First-principles data

Compound; Space group; System; Theory; Remark; Result
Ir(CH2CHCHCH2)Cp adsorbed on Ir(211); -; -; optB88-vdW//rev-vdW-DF2; the same calculation in rev-vdW-DF2 missed its lab check; "formation energy (against Ir(CH2CHCHCH2)Cp(g)) -4.29 eV; formation energy, ΔE_form, using solid Ir, CH₄ gas and H₂ gas as references 7.11 eV"
InGaZnO₄; #10; N(O)–Al(Ga) pair, Ga and Zn ordered in rows, charge +2, spin 1/2, on the O site with 2 Ga and 2 Zn at a mean 1.99 Å, about Cs symmetry, nucleus: In with 6 O at 2.13 to 2.23 Å, 3.02 Å from the atom with the most spin; PBEsol on HSE06 geometries; the isotropic part lacks core polarization; "Fermi contact hyperfine parameter a of ¹¹⁵In -29.0 MHz; axial hyperfine parameter b for indium-115 (with A∥ = a + 2b) -0.58 MHz"
*SiH₂CH₃ → *SiHCH₃ + *H on Mo₃Si(110) (Si-terminated); -; -; optB88-vdW//rev-vdW-DF2; not checked against measurements; surface reaction energy ΔE, each adsorbate in its own cell 0.13 eV
bare (111) face of copper; -; "reaction 2 CH3S* → (CH3S)2 at a full inhibitor layer of methanethiol (bound by MeSH → CH3S* + ½ H2; 6.1 per nm²), slab cell with a surface area of 1.48 nm²"; transition-state theory on rev-vdW-DF2//r2SCAN+rVV10; "r2SCAN+rVV10 missed its lab check on layers' densities and losses; with estimated vibrations"; "base-10 logarithm of the per-site net rate in s⁻¹ at 150 °C, assuming no competing reactions -8.3; base-10 logarithm of the per-site net rate in s⁻¹ at 250 °C, assuming no competing reactions -3.4; base-10 logarithm of the per-site net rate in s⁻¹ at 350 °C, assuming no competing reactions -0.2; base-10 logarithm of the per-site net rate in s⁻¹ at 450 °C, assuming no competing reactions 2.1"
Al on Hf's site in a stack of monoclinic HfO2(010) between TiN(001) electrodes; -; 8.5 Å from the electrode's outer plane at interface 1, in the monoclinic HfO2, at a site bonded to 7 O, 9.4×10¹³ per cm²; LAK; "one site in one model; not checked against measurements"; ΔEf at the electrode EF, fcc Al and hcp Hf as chemical-potential references 1.44 eV
L21 CuAuZn₂; -; r²SCAN geometry; LAK; the lattice has imaginary phonons at 295 K in one or more functionals; "Sharvin conductance per unit area through the (001) plane 0.928 ×10¹⁵ S/m²; Sharvin conductance per unit area through the (110) plane 0.911 ×10¹⁵ S/m²; Sharvin conductance per unit area through the (111) plane 0.946 ×10¹⁵ S/m²"
a-GaZnO (Ga:Zn = 1:5); -; "Zn atom (bonded to 4 O; 3.17 Å from the defect) at interstitial H (charge +1; as a hydroxyl; nearest metals Zn at 2.3 Å, Zn at 2.4 Å, Zn at 2.5 Å, Zn at 2.7 Å and Zn at 3.0 Å)"; DFT (r2SCAN); "such values missed their lab check; a learned potential made the glass; the sign means little, as η is near 1"; "C_Q(⁶⁷Zn) 22.9 MHz; quadrupole asymmetry parameter η 0.96"
C2/m β-Ga₂O₃ with 8.33% W-for-Ga substitution (3.2×10²¹ dopants per cm³); -; neutral dopant in a periodic supercell, site coordinated by 6 O, undoped r2SCAN lattice parameters, Cs site symmetry, without SOC; LAK on r2SCAN geometries; "not checked against measurements; a negative gap means that bands overlap"; calculated lowest unoccupied minus highest occupied band energy in the doped supercell over the k-point set -0.068 eV
amorphous SiO₂ with 4.1 OH per 100 Å² of surface; -; "reaction O-H* + Ta(NMe2)5 → O-Ta(NMe2)4* + HNMe2 (Ta(NMe2)5 = pentakis(dimethylamido)tantalum) at a full inhibitor layer of bis(dimethylamino)dimethylsilane (bound by SiMe2(NMe2)2 + H* → SiC4H12N* + C2H7N; 2.1 per nm²), slab cell with a surface area of 1.45 nm²"; r2SCAN+rVV10; "an unconfirmed saddle; one patch of a glass that a learned potential made; the slab has a lower form"; "dTS(H–N), reacting atoms 1.06 Å; dTS(Ta–O), reacting atoms 2.98 Å; dTS(O–H), reacting atoms 1.58 Å; dTS(Ta–N), reacting atoms 2.22 Å"
rutile SnO₂; -; Co(Sn) center, at the chemical-potential limit giving the lowest formation energy, Δμ(Co) = -1.77 eV, Δμ(Sn) = -3.41 eV (elemental references); r2SCAN with HSE06 band edges; not checked against measurements; "formation energy at the VBM for charge state +1 1.02 eV; formation energy at the VBM for charge state 0 1.84 eV; formation energy at the VBM for charge state -1 3.85 eV; formation energy at the VBM for charge state -2 7.05 eV; defect formation energy at mid-gap 1.84 eV"
gas-phase dissociation Mo(EtCp)(CO)(NO) → Mo(EtCp)(CO) + NO; -; -; PBE0-D3(BJ)//ωB97X-D3(BJ); not checked against measurements; BDE(0 K) 3.34 eV
cristobalite-like GeSe₂; #122; Y(Ge) center; DD-RSH-CAM; -; "shortest Y–Se bond length, q = +1 2.69 Å; Y dopant offset from the lattice site at q = +1 1.89 Å; shortest Y–Se bond length, q = -1 2.70 Å; Y dopant offset from the lattice site at q = -1 0.03 Å"
the gas-phase reaction TaF4Cl → TaF4 + Cl; -; -; a collision-limit estimate on r2SCAN-D4//PBE0-D3(BJ); not checked against measurements; "upper-limit estimate of log10(k∞ / s⁻¹) at T = 200 °C -29.8; upper-limit estimate of log10(k∞ / s⁻¹) at T = 300 °C -21.6; upper-limit estimate of log10(k∞ / s⁻¹) at T = 400 °C -15.9"
Hf₅Ir₃; #193; r²SCAN geometry; hybrid DFT (HSE06); -; "Sharvin conductance per unit area through the (0001) plane 0.445 ×10¹⁵ S/m²; Sharvin conductance per unit area through the (101̄0) plane 0.246 ×10¹⁵ S/m²; Sharvin conductance per unit area through the (112̄0) plane 0.247 ×10¹⁵ S/m²; Sharvin conductance per unit area through the (101̄1) plane 0.390 ×10¹⁵ S/m²"
zinc-blende SiGe; #216; Ta interstitial migration, an ordered alloy, path: the lowest for long-range travel, charge 0; DFT (r2SCAN); "a change of spin could lower the barrier; not checked against measurements"; "migration barrier Em 2.16 eV; pressure derivative of the migration barrier, dE_m/dP 15.3 Å3; ∂Em/∂ε_biax in the (001) plane, tensile strain positive -105 meV/%; lower limit over orientations of the slope of hopping barrier versus tensile strain, uniaxial loading along [110] -56 meV/%; maximum strain derivative of the migration barrier over orientations, uniaxial stress along [110] (tensile strain positive) -45 meV/%"
polar Pca2₁ HfO₂ containing Al on 12.5% of cation sites together with compensating O-site vacancies on 3.12% of O sites; -; (001) film, -2% epitaxial strain, one Hf₂₈Al₄O₆₂ SQS supercell; DFT (r2SCAN); "not checked against measurements; a more distorted form of the stress-free polar phase is lower"; "a-axis lattice parameter 5.172 Å; lattice constant b 4.883 Å; lattice constant c 5.097 Å"
free-standing α-Al₂O₃ in the corundum structure (R3̄c, (0001) slab, thickness = 8 cation layers); -; nitrogen incorporated at both surfaces, 1 × (2 N replacing 3 O) per side in each 20 Å² surface cell, axes of the 4.8 × 4.8 × 13.0 Å cell; r2SCAN+rVV10; "not checked against measurements; it may have no barrier to the lower form; only metastable"; "percentage change from bulk in the separation of cation layers 1 and 2 (labelled from the surface whose vacuum level is higher) -33.8 %; percentage change from bulk in the separation of cation layers 2 and 3 (labelled from the surface whose vacuum level is higher) -2.7 %; percentage change from bulk in the separation of cation layers 3 and 4 (labelled from the surface whose vacuum level is higher) 2.8 %; percentage change from bulk in the separation of cation layers 4 and 5 (labelled from the surface whose vacuum level is higher) -0.4 %; percentage change from bulk in the separation of cation layers 5 and 6 (labelled from the surface whose vacuum level is higher) -1.2 %; percentage change from bulk in the separation of cation layers 6 and 7 (labelled from the surface whose vacuum level is higher) 8.3 %"
vapor-phase ligand metathesis of MoO₂Br₂ with BCl₃ giving MoO₂BrCl and BBrCl₂; -; -; ωB97X-D3(BJ); -; "length of the newly formed Mo–Cl bond in the first product 2.24 Å; Mayer bond order of the first product's new molybdenum–chlorine bond 1.00; Mo Hirshfeld charge (first product) 0.86 e; d(B–Br) of the new bond in the second product 1.90 Å; Mayer bond order of the new B-Br bond in the second product 1.34; Hirshfeld charge at the B center of the second product 0.14 e"
Ti₂PbC MAX phase; -; r²SCAN geometry; r2SCAN with spin–orbit coupling + Boltzmann transport with a constant mean free path; "the same calculation in r2SCAN missed its lab check; so anisotropic that a polycrystal's value can lie far from the mean"; "ordinary RH at 295 K (H ∥ a, low-field limit, negative if electron-like) -4.57 ×10⁻¹⁰ m³/C; weak-field ordinary Hall constant at 295 K for a c-axis field (positive if hole-like) -2.22 ×10⁻¹⁰ m³/C; 295 K ordinary Hall coeff. (low field, avg. over directions, − for electrons, + for holes) -3.78 ×10⁻¹⁰ m³/C"
the aqueous equilibrium [FeF(H2O)5]²⁺ ⇌ [FeF(OH)(H2O)4]⁺ + H⁺; -; -; ωB97M-V/C-PCM//B3LYP-D4 with no outer waters and a literature proton hydration energy; the same calculation in ωB97M-V/SMD missed its lab check; pK_a at 25 °C -8.9
Ni at the Σ9 (114)[1-10] symmetric tilt grain boundary in bcc W; -; substituting on the most compressed W site, one solute atom per 0.85 nm²; DFT (r2SCAN); this method missed its lab check; segregation energy relative to a substitutional site in bulk W (negative = favorable segregation) -1.69 eV
amorphous In-Ga-Zn oxide (In:Ga:Zn = 4:2:3); -; O atom (neighbours Ga at 1.82 Å (which has 4 O), Ga at 1.83 Å (4 O), In at 2.20 Å (6 O)), defect-free, quenched sample 3, 1 eV broadening, energy scale calibrated to ZnO's measured peak; r2SCAN with half a core hole; "not checked against measurements; a learned potential made the glass"; "absolute height of the 1st of 3 peaks in the oxygen K-edge absorption spectrum 1.10 Mb; oxygen K-edge photoabsorption cross section at peak 2 of 3 0.93 Mb; O K-edge XANES intensity at the top of peak 3 of 3 (as a cross section) 0.87 Mb"
gas-phase reaction ZnF2 + H2S → ZnF(SH) + HF; -; -; r2SCAN-D4//PBE0-D3(BJ); not checked against measurements; ΔH_rxn at 298 K -32.6 kJ/mol
bare (100)-oriented Ge surface reconstructed into a p(2×2) pattern of tilted dimers; -; reaction SiHCl3 → SiHCl2* + Cl*, 1.28 nm² supercell, gas pressure 10 Pa; transition-state theory on rev-vdW-DF2//r2SCAN+rVV10; "this method missed its lab check on sticking probabilities; a lower path may exist; the product can fall back, so it assumes a further step that takes 1 s"; "base-10 logarithm of the per-site net rate in s⁻¹ at 150 °C, assuming no competing reactions -1.0; base-10 logarithm of the per-site net rate in s⁻¹ at 250 °C, assuming no competing reactions -0.8; base-10 logarithm of the per-site net rate in s⁻¹ at 350 °C, assuming no competing reactions -1.6; base-10 logarithm of the per-site net rate in s⁻¹ at 450 °C, assuming no competing reactions -3.0"
Si–H oxidation in SiH(SiH₃)₂–H (Si cluster model) by Br₂(aq); -; 3 additional explicit water molecules, 1 M etchant, single-step oxidation; ωB97M-V/C-PCM//B3LYP-D4; "this method missed its lab check; no saddle was found, so a constrained structure stands in for it"; Gibbs energy of the transition state relative to the separated reactants (Si-O forms, H-Br forms, Si-H breaks, Br-Br breaks and H transfer, 25 °C) 47.9 kJ/mol
CuAu-I ordered InGaAs₂; #115; As(In) center, net magnetization 0 μB (q = +2), 1 μB (q = +1); DD-r2SCAN; -; "generalized coordinate change ΔQ, charge states +2/+1 2.20 amu^½ Å; peak atomic displacement for the +2/+1 charge-state pair 0.10 Å"
oxidation of Si(SiH₃)(SnH₃)(OH)-SiH₃ (a cluster analogue of SiGeSn) at its Si-Si linkage by H₂O₂ in aqueous media; -; 3 additional explicit water molecules, 1 M etchant, single-step oxidation; ωB97M-V/SMD//B3LYP-D4; "this method missed its lab check; probably too high, as this functional overestimates saddles with a long O-O bond"; Gibbs energy of the transition state relative to the separated reactants (2 Si-O bonds form, Si-Si breaks, O-O breaks and 4 H transfers, 25 °C) 140.0 kJ/mol
a-HfO₂ functionalized with OH at 6.7 groups/nm²; -; "Cl atom (bonded to Zr, and to Hf of the surface; Cl-Zr 2.66 Å, Cl-surface Hf 2.68 Å) of intact adsorbed ZrCl4, adsorption density 0.84 nm⁻²"; r2SCAN ΔSCF on r2SCAN+rVV10 geometries; "its lab check passed, but had no case like this; one small patch, and a learned potential made the glass; a bond of the surface opens"; Cl 2p3/2 XPS peak position on a binding-energy scale zeroed at the adsorbate-free surface's vacuum level and calibrated with one measured line 203.01 eV
polar orthorhombic (Pca21) ZrO2 with La on 12.5% of the cation sites, Ti on 6.25% of the cation sites and compensating vacancies on 3.12% of the O sites; -; stress-free, one quasi-random Zr26La4Ti2O62 cell, single domain, axis 1 the long one and 3 along the polarization as counted from fluorite; r2SCAN+rVV10; "not checked against measurements; the polar phase is strongly distorted; functionals disagree widely"; "piezoelectric strain constant d33 0.8 pm/V; d33,f (clamped film, along c) 0.82 pm/V"
an α-In2Se3-type monolayer of In2Se3; -; at -1% biaxial strain, relaxed from a polar start, fourfold metal below and sixfold above; DFT (r2SCAN); not checked against measurements; calculated energy band gap 1.23 eV
reaction Ru(EtCp)(dmpd)* → Ru(EtCp)* + dmpd* on Ru(0001) precovered with 5.0 O per nm²; -; 1.59 nm² cell, dmpd: 2,4-dimethylpentadienyl; harmonic transition-state theory on RPBE//rev-vdW-DF2; "the barrier may be too high, as the path starts above the reactants' lowest state; the path may rise further; only an estimate, as no saddle converged; may be too fast, as any rise to the separated fragments isn't counted; the reactant is unbound in this method, so this means little"; "log10 of the forward rate constant in s⁻¹ at 200 °C -16.4; log10 of the forward rate constant in s⁻¹ at 300 °C -11.4; log10 of the forward rate constant in s⁻¹ at 400 °C -8.0"
polar Pca2₁ HfO₂ containing Dy on 6.25% of cation sites together with compensating O-site vacancies on 1.56% of O sites; -; zero pressure, one Hf₃₀Dy₂O₆₃ SQS; DFT (r2SCAN); -; "direction-averaged clamped-strain static permittivity 21.8; static dielectric tensor component ε11 at fixed strain, with 1 along the long axis a 19.2; static relative permittivity εr along the b axis at constant strain 23.2; clamped static relative permittivity along the polar axis c 22.9"